Formula  Symmetry  System  Functional  Remark  Result
OH-terminated α-cristobalite SiO₂(101) with 4.9 single Si-OH groups per nm²  -  band of the skeletal bend at Mo bonded to three N and O (mixed with the Mo-N stretch of N bonded to C and Mo; skeletal bend at C bonded to three C and N; the higher in wavenumber of 2 such; one mode per cell) at the reacting site after the step O-H* + Mo(NtBu)2(NMe2)2 → O-Mo(NtBu)2(NMe2)* + HNMe2, cell area 1.6 nm²  rev-vdW-DF2  such values missed their lab check in r2SCAN+rVV10; the product may have lower forms  band position (harmonic approximation) 624 1/cm
beta-Si₃N₄  P6₃/m, hexagonal  defect pair of Si-site B and Si-site P, charge +1, C1 symmetry, local vibrational mode: the highest of 2 found about its light atoms, in a phonon gap  PBEsol at r²SCAN's lattice  its lab check passed, but had no case like this; the defect has a further local mode, which wasn't calculated  vibrational wavenumber in the harmonic approximation using a cell with 84 sites and a single k point 809 1/cm